Calculated properties

We ran r²SCAN on SrPd₂Si₂ (I4/mmm, #139) (r2SCAN structure) and found that its (ρ₀λ)_a, constant mean free path is 10.7 ×10⁻¹⁶ Ω m², its ρ₀λ product along c (constant mean free path approximation) is 11.9 ×10⁻¹⁶ Ω m² and its ρ×λ figure of merit (constant mean free path, from the isotropic average of the conductivity tensor) is 11.0 ×10⁻¹⁶ Ω m². We ran rev-vdW-DF2 on the CH₃NC(CH₃)O* + O* → CH₃C(O)NCH₂* + OH* step on the (0001) surface of Ru and found that its d_TS(C-H), breaking bond is 1.46 Å, its H-O bond length in the transition state (forming bond) is 1.25 Å, its ν_imag of the transition state (magnitude, slab frozen) is 1405 cm^-1, its total net Bader charge of the adsorbed species in the TS geometry is -1.23 e and its zero-point energy correction to the forward activation energy is -0.15 eV. When TaCl₄⁻ formation through loss of neutral NSi₂H₆ in DEA to gaseous TaCl₄(NSi₂H₆) is calculated with ωB97M-V//ωB97X-D3(BJ) (remark: not checked against measurements; a ground state's spin is unsure), the 0 K thermochemical threshold energy is 1.90 eV. We ran B2GP-PLYP-D3(BJ)//ωB97X-D3(BJ) on the gas-phase electron-impact dissociative ionization GaH(NH₂)₂ + e⁻ → H⁺ + Ga(NH₂)₂ + 2e⁻ (remark: not checked against measurements) and found that its 0 K thermochemical threshold energy is 17.06 eV. We ran r²SCAN on an O atom (bonded to 4 In; 3.17 Å from the defect) at an O vacancy holding one H (charge +1; as H on metal; the missing O was bonded to 4 In; nearest metals In at 1.9 Å, In at 2.3 Å, In at 2.3 Å, In at 2.4 Å and In at 3.8 Å) in amorphous 5:1:6 indium-gallium-zinc oxide (remark: such values missed their lab check; a learned potential made the glass; the sign means little, as η is near 1) and found that its C_Q (e²qQ/h) of ¹⁷O is -1.55 MHz and its asymmetry parameter of the nuclear quadrupole interaction is 0.99. We ran transition-state theory on r²SCAN+rVV10 on the reaction PH3 → PH2* + H* (opening one of the surface's Si-Si bonds) on Cl-capped silicon (100)-(2×1) surface, one Cl on each atom of the dimers (1.18 nm² cell, gas at 10 Pa) (remark: this method missed its lab check on sticking probabilities; with estimated vibrations) and found that its log10 of the first-order pre-exponential factor for reaction of the adsorbed species in s⁻¹ at 250 °C is 10.0 and its log10 k_fwd (k_fwd in s⁻¹, adsorbed reactant) at 250 °C is -6.8. When Si-doped GaN (P63mc, 2.08% of N sites substituted, 9.2×10²⁰ cm⁻³) (periodic array of neutral dopants, at the undoped r2SCAN lattice, no spin-orbit coupling) is calculated with TASK on r²SCAN geometries (remark: not checked against measurements; one dopant per cell can't show mixed charge states), the number of itinerant carriers in the host bands per dopant is 0.00. When gaseous GaH(NH3) (name: amminehydridogallium) is calculated with PBE0-D3(BJ)//ωB97X-D3(BJ) (remark: not checked against measurements; the ion is at best metastable; a dipole-bound anion wouldn't show in this basis), the adiabatic electron affinity for forming the anion as weakly bound fragments is 0.00 eV. When an isolated system of one neutral copper atom and one neutral palladium atom (lowest electronic state found, spin-unrestricted) is calculated with scalar-relativistic r²SCAN, the ⟨S²⟩ at 0.3 Å is 0.75, the ⟨S²⟩ at 0.35 Å is 0.76, the ⟨S²⟩ at 0.4 Å is 3.76, the ⟨S²⟩ at 0.45 Å is 0.78, the ⟨S²⟩ at 0.5 Å is 0.76 and the ⟨S²⟩ at 0.6 Å is 0.76. When InAs (F-43m) at a substitutional Be doping level of 5.6×10²⁰ cm⁻³ (In-site dopant fraction x = 3.12%) (periodic array of neutral dopants, at the undoped r2SCAN+rVV10 lattice, no spin-orbit coupling) is calculated with LAK on r²SCAN geometries (remark: not checked against measurements), the computed intrinsic band gap of the host material is 0.588 eV. When a surface O atom (bonded to H and Ti, and to Ti of the adsorbate; 0.4 Å above the adsorbate-free surface's top heavy atom) beside the adsorbed product of the step O-H* + TiCl4 → O-TiCl3* + HCl on hydroxylated anatase TiO2(001), with 4.7 terminal OH per nm² (coverage 0.78 per nm²) is calculated with PBEsol ΔSCF on r²SCAN+rVV10 geometries (remark: its lab check passed, but had no case like this; the real surface's full reconstruction is left out; the product may have lower forms), the O 1s XPS binding energy referred to the vacuum level of the surface before adsorption and calibrated to a single measured peak is 537.55 eV and the O 1s binding energy shift relative to the substrate peak is 1.87 eV. When the reaction [C2H3O2]* + MoCp2H2 → H* + [C2H3O2]MoH(C5H5)2* (MoCp2H2 = bis(cyclopentadienyl)dihydridomolybdenum) at a full inhibitor layer of acetic acid (bound by AcOH → C2H3O2* + ½ H2; 5.6 per nm²) on clean TiN (100) facet (1.78 nm² cell, gas at 10 Pa) is calculated with transition-state theory on optB88-vdW//r²SCAN+rVV10 (remark: not checked against measurements; a higher saddle may lie on the way; an unconfirmed saddle; with estimated vibrations), the k_B T² d ln k/dT for the reaction from the adsorbed state at 250 °C is 3.13 eV, the log10 k_fwd (k_fwd in s⁻¹, adsorbed reactant) at 250 °C is -17.9, the log10 of the reverse rate constant in s⁻¹ at 250 °C is 2.2 and the log10 of the forward rate per site in s⁻¹ at 250 °C, ignoring the reverse reaction is -25.6. We ran PBEsol + Landauer transport on the fcc Al Σ3 [1-10] ATGB with (33-1)/(1 1 13) planes (remark: the same calculation in r2SCAN missed its lab check; a lower structure may exist) and found that its specific resistance is 0.217 fΩ m², its mean electron reflection probability for incidence from the (33-1) grain is 22.5 %, its mean electron reflection probability for incidence from the (1 1 13) grain is 26.6 % and its areal Landauer conductance is 1.130 ×10¹⁵ S/m². We ran RPBE//r²SCAN+rVV10 on the reaction Ni(Me2amd)* + H(Me2amd)(g) → Ni(Me2amd)2* + H* (on O) (Me2amd = N,N'-dimethylacetamidinate) at a top Ni atom (originally bonded to 5 O) on (100)-oriented NiO with a clean surface (1.38 nm² cell) (remark: not checked against measurements; crowded by its periodic images) and found that its energy change on ligand uptake is 0.36 eV. When an interstitial O₂ molecule in amorphous In-Ga-Zn oxide (In:Ga:Zn = 10:1:1) (at a site beside a void where it rests at charge 0 as a triplet O2 molecule, with O bonded to no metal, and O bonded to no metal, Fermi level at the conduction band minimum, against O2 gas) is calculated with HSE06 (remark: a learned potential made the glass; not checked against measurements, and a related check on crystals missed; without dispersion; one site in one model; includes a lasting rearrangement of the glass), the E^f (q = -2) is 0.72 eV. When a Na substitutional in C (carbon) (Fd-3m, #227) (neutral, 3 unpaired electrons, 1e20 defects/cm³) is calculated with PBEsol (partly with r²SCAN force constants) + T-matrix and Boltzmann transport (remark: the same calculation in r2SCAN missed its lab check; leaves out scattering by the defect's spin or reorientation; from a small supercell, whose images affect the defect strongly; rough, as a distortion around the defect is nearly unstable), the κ_L (300 K, boundary MFP 20 nm) is 63.5 W/(m·K), the κ_L (300 K, boundary MFP 100 nm) is 173 W/(m·K) and the κ_L (300 K, boundary MFP 1000 nm) is 342 W/(m·K).